1. m-HfO2, nearest-neighbor C_O–C_O pair, -2 charge state, on two oxygen sites, the first with 4 hafnium neighbors at 2.14–2.25 Å, the second with 3 at 2.04–2.14 Å: r2SCAN Bader charge of Hf (one atom 2.0 Å from the defect's centre, the lower in value of 2 sorts there) 2.37 e, Bader charge of Hf (one atom 2.0 Å from the defect's centre, the higher in value of 2 sorts there) 2.43 e, Bader charge of Hf (one atom 2.4 Å from the defect's centre) 2.54 e, Bader charge of O (one atom 2.6 Å from the defect's centre) -1.34 e, Bader charge of O (one atom 2.8 Å from the defect's centre) -1.36 e, Bader charge of Hf (one atom 2.8 Å from the defect's centre) 2.41 e